First-principles data

Task: estimate the PW91 result for CdMgNa4Cl8 in P2/m (remark: doubtful: it includes the strain energy of another functional's geometry).
Answer: mixing energy relative to Na2CdCl4 and Na2MgCl4 in the Pbam structure 1.275 meV atom⁻¹